BLYP+D3(BJ) run on Cl2O2Se (space group #43) (remark: doubtful: it relaxed to a cell whose proportions differ from the given one's by over 8%) finished: hole mass (harmonic mean over directions) = 3.191 m_e
r2SCAN+D3(BJ) run on C6H10S2 (space group P21/c) finished: hole mass (harmonic mean over directions) = 1.486 m_e
r2SCAN+D3(BJ)-ATM run on C10H4Br4N2 (space group #9), at a pressure of 6 GPa (remark: doubtful) finished: hole mass (harmonic mean over directions) = 2.115 m_e
r2SCAN+D3(BJ) run on Cl6NS2Sb (space group #71) finished: hole mass (harmonic mean over directions) = 1.319 m_e
EV93 run on PtZr2S3Se3 (space group R3) finished: hole mass (harmonic mean over directions) = 0.514 m_e, median energy of the optical transitions = 2.976 eV
PBEsol run on ordered Cd0.25Zn0.75S0.25Se0.75 (space group #8) finished: hole mass (harmonic mean over directions) = 0.240 m_e
r2SCAN+D3(BJ) run on N (space group P42/mnm), at 4 GPa finished: hole mass (harmonic mean over directions) = 3.379 m_e
r2SCAN run on UO2H2 (space group R-3m) (remark: doubtful) finished: hole mass (harmonic mean over directions) = 0.774 m_e
PBEsol run on Zr5SnN8 (space group F-43m) (remark: doubtful) finished: hole mass (harmonic mean over directions) = 0.637 m_e
LDA run on rhombohedral Ba2BiO6Ta (remark: doubtful) finished: hole mass (harmonic mean over directions) = 0.411 m_e
rVV10 run on C7H3F2As (space group #11) (remark: doubtful) finished: hole mass (harmonic mean over directions) = 2.570 m_e
LDA run on ordered ZnP0.5As1.5 (space group #36) (remark: doubtful: the gap is so narrow that the bands may be inverted) finished: hole mass (harmonic mean over directions) = 0.092 m_e
LDA run on CuCNSe (space group P63mc) finished: hole mass (harmonic mean over directions) = 0.474 m_e
BEEF-vdW run on RbPH (space group P1) finished: hole mass (harmonic mean over directions) = 2.572 m_e
rVV10 run on C2CdN2 (space group P42/mnm) finished: hole mass (harmonic mean over directions) = 1.115 m_e
N12 run on Cu2MgS4Si (space group #121) finished: hole mass (harmonic mean over directions) = 0.775 m_e, shear modulus (Hill average) = 32.48 GPa, Young's modulus (Hill average) = 85.94 GPa, elastic constant C11 = 112.8 GPa, elastic constant C12 = 71.25 GPa
GLLB-SC run on ordered BaSe0.8Te0.2 (space group #87) finished: hole mass (harmonic mean over directions) = 0.566 m_e
TASK run on MgNOSc (space group #57), at a pressure of 6 GPa (remark: doubtful) finished: hole mass (harmonic mean over directions) = 0.509 m_e
MGGAC run on Li3YAs2 (space group P-3m1), on the lattice of Li3AcAs2 finished: hole mass (harmonic mean over directions) = 0.393 m_e
r2SCAN run on silver thiophosphate (space group #31), -1.2% axial strain in the [010] direction finished: hole mass (harmonic mean over directions) = 0.881 m_e, energy relative to the unstrained cell = 0.210 meV/atom, uniaxial stress, positive in tension = -0.221 GPa
TASK run on ordered Hg0.25Zn0.75S0.75Te0.25 (space group #156) finished: hole mass (harmonic mean over directions) = 0.338 m_e
TASK run on delafossite CuO2Sc (space group #166), biaxially strained by +4.5% in the (11-20) plane (remark: doubtful) finished: hole mass (harmonic mean over directions) = 1.181 m_e
TM run on AuCs2K3O2Te (space group #115) (remark: doubtful) finished: hole mass (harmonic mean over directions) = 1.670 m_e
r2SCAN+D3(BJ) run on H4Pb (space group #15), at a pressure of 2 GPa (remark: doubtful) finished: hole mass (harmonic mean over directions) = 0.922 m_e